Crystal & Space group & Functional & Remark & Magnetic moment per atom [Bohr magnetons per atom] \\
\hline
monoclinic Fe-Ni compound Fe$_5$Ni$_7$ & C2/m & r²SCAN & - & 1.64 \\
Ni8P & Cmmm & DFT-LDA & the magnetic order is undecided & 0.23 \\
orthorhombic Ba$_{16}$LaCu$_7$TaTe$_7$O$_{48}$ & Cmmm & r2SCAN+U & the magnetic order is undecided & 0.01 \\
triclinic GdAl$_{22}$O$_{34}$ (gadolinium aluminum oxide) & P-1 & r²SCAN & - & 0.00 \\
trigonal NaScZr$_2$S$_6$ (sodium scandium zirconium sulfide) & P-31m & r2SCAN+rVV10 & - & 0.00 \\
ZnFe2O4 & R-3 & HSE & - & 0.00 \\
Co2 Na1 S2 & Pnma & r²SCAN & - & 0.06 \\
triclinic IrS$_2$ (iridium sulfide) & P-1 & r²SCAN & - & 0.00 \\
trigonal Cs$_3$BiV$_2$O$_8$ (cesium bismuth vanadium oxide) & P-3m1 & r²SCAN & - & 0.00 \\
tetragonal Be$_8$PbGe$_7$P$_{16}$ & P-4 & r²SCAN & - & 0.00 \\
Mg7Be15In2Te24 & P1 & HSEsol & - & 0.04 \\
cubic Ni-Cu-Zn-Ga compound NiCuZnGa & F-43m & r²SCAN & - & 0.00 \\